Computed values

Compound & Symmetry & Case & Method & Remark & Result \\
\hline
P6/mmm NbAu2(10-10) on F-43m CuI(110) & - & - & r2SCAN+rVV10 & this method failed a lab check: work of separation & work of separation 1.86 J m⁻² \\
MgBe$_2$N$_2$(10$\bar{1}$1) (P$\bar{3}$m1)/InGaZnO$_4$(11$\bar{2}$0) (R3m) junction & - & - & r2SCAN+rVV10 & - & work of separation 1.44 J m⁻²; shortest interfacial contact distance 1.63 Å; interface dipole potential step ΔV -0.676 eV \\
InF$_3$(01$\bar{1}$2) (R$\bar{3}$c) on top of MoSe$_2$(0001) (P6$_3$/mmc) & - & - & r2SCAN+rVV10 with HSE06 band edges & - & valence band offset of InF$_3$ with respect to MoSe$_2$ -5.17 eV; conduction band offset of InF$_3$ with respect to MoSe$_2$ -0.129 eV \\
Sc$_4$CN$_3$ & P4/mmm & partner: GaN(10-10) & r2SCAN with HSE06's edges & - & r2SCAN electron SBH in contact with GaN(10$\bar{1}$0) using band edges from HSE06 0.83 eV; p-type Schottky barrier height on GaN(10$\bar{1}$0) (r2SCAN with HSE06 band edges) 2.37 eV \\
Fm-3m Ir(111) on Fm-3m ZrC(100) & - & - & r2SCAN+rVV10 & - & work of separation 3.69 J m⁻²; shortest interfacial contact distance 2.10 Å; work function of Ir minus that of ZrC 1.48 eV \\
Si(110) (Fd$\bar{3}$m)/FeP$_2$(101) (Pnnm) junction, coincidence cell 2 & - & - & r2SCAN+rVV10 & - & work of separation 2.52 J m⁻²; shortest interfacial contact distance 2.24 Å; interface dipole potential step ΔV 0.0607 eV \\
MgF$_2$(110) (P4$_2$/mnm)/BaO(100) (Fm$\bar{3}$m) junction & - & - & r2SCAN+rVV10 & - & work of separation 0.616 J m⁻²; shortest interfacial contact distance 1.90 Å; interface dipole potential step ΔV 1.59 eV \\
MgO(100) (Fm$\bar{3}$m)/CsF(100) (Fm$\bar{3}$m) junction, coincidence cell 2 & - & - & r2SCAN+rVV10 & - & work of separation 0.325 J m⁻²; shortest interfacial contact distance 2.00 Å; interface dipole potential step ΔV 1.07 eV \\
WSi$_2$(001) (I4/mmm)/AlSb(100) (F$\bar{4}$3m) junction, coincidence cell 2 & - & - & r2SCAN+rVV10 & - & shortest interfacial contact distance 2.59 Å; interface dipole potential step ΔV -0.144 eV \\
Ta3WNiSi & Cmm2 & - & GGA-PBEsol & - & crystal density 14.85 g/cc; formation energy with respect to competing phases 54 meV/atom; N(E$_F$) 0.79 per eV per atom \\
Ru$_5$Si$_3$(010) (Pbam)/InF$_3$(10$\bar{1}$4) (R$\bar{3}$c) junction & - & - & r2SCAN+rVV10 & - & shortest interfacial contact distance 1.74 Å; interface dipole potential step ΔV -1.85 eV \\
Ni$_4$RhBe$_4$Si & P4/m & - & r²SCAN & - & E$_{form}$ -0.53 eV/atom \\